Computed values

Calculations on V substituting for Sn in chalcopyrite ZnSnAs2 (space group I-42d) (1 in 8) with DFT-PBEsol yield a calculated gap between filled and empty levels of 0.000 eV.
Calculations on neutral Cu at an interstitial site (Cu_i) in Ga6SbAs5 (space group P31m) (36-atom cell) with DFT (LDA) yield a calculated gap between filled and empty levels of 0.000 eV.
With DD-RSH-CAM, we obtain for Sb substituting for S (site 2 of 6) in ZrSnPtS6 (space group P3m1) (1 in 24) (remark: doubtful: the step to a band edge, which was taken from another method's bands, may not hold here) a calculated gap between filled and empty levels of 0.000 eV.
With DFT-HSE06, we obtain for O at the F position (O_F) (next to 2 Co) in Ag2CoAlF7 (space group Imma) (1 in 28) (remark: doubtful: two programs disagree under PBEsol) a calculated gap between filled and empty levels of 2.043 eV.
With DFT-HSE06, we obtain for In at the Hg position (In_Hg) in zinc blende mercury selenide (space group F-43m) (1 in 16) a calculated gap between filled and empty levels of 0.000 eV.
With r2SCANh, we obtain for a neutral missing O atom (v_O) (next to 3 Cr and 1 Mn) in Mn2Cr3FeO8 (space group R-3m) (28-atom cell) a calculated gap between filled and empty levels of 1.231 eV, a net spin moment of the cell of 8 μB and a largest spin moment on one atom of 4.240 μB.
Calculations on Bi at the Se position (Bi_Se) (3-fold site) in TiSe5 (space group Cmcm) (5% Bi) with HSE06+D3(BJ) yield a calculated gap between filled and empty levels of 0.000 eV.
Calculations on a neutral Mg vacancy in LiMgCl2Br (space group P21/m) (30-atom cell) with DD-r2SCANH yield a calculated gap between filled and empty levels of 3.779 eV.